First-principles data

We ran HSE06 on Ag2AlGaS4 (P2221) (2 + 2 superlattice) (remark: doubtful: two programs disagree under PBEsol) and found that its average distance from Ga to its 4 nearest neighbors is 2.288 Å.